## oxygen interstitial close to the amorphous HfO₂/amorphous Al₂O₃ interface, 3.1 Å into the amorphous HfO2 from interface 1, bonded to 2 Hf + 1 O at charge +2, bonded to 3 Hf at charge -2
HSE results
remark: one site in one model; a metastable level; the glass itself may hold the carrier; includes a wider rearrangement of the stack; the defect moves or rebonds away from this site; not converged with the cell's size; this method missed its lab check; includes rebonding
optical (vertical) transition level ε_opt(+1→0) with respect to the valence band maximum of amorphous HfO₂: 2.68 eV
E(q = 0, geometry of q = +1) − E(q = 0, relaxed geometry): 2.13 eV
mass-weighted distortion ΔQ (+1/0): 33.6 amu^½ Å